Simulation summary

Crystal, System, Method, Remark, Anisotropic ¹⁸⁷Re hyperfine constant b (A∥ = a + 2b) [MHz]
zinc blende Si0.5Ge0.5, "Re_Si, an ordered alloy, charge +1, spin 1, about Td symmetry, nucleus: Re with 4 Ge at 2.46 Å, part of the defect and with the most spin", r2SCAN on HSE06 geometries, "transition-metal guests' couplings missed their lab check; the orbital term is left out, and may be large", 0.00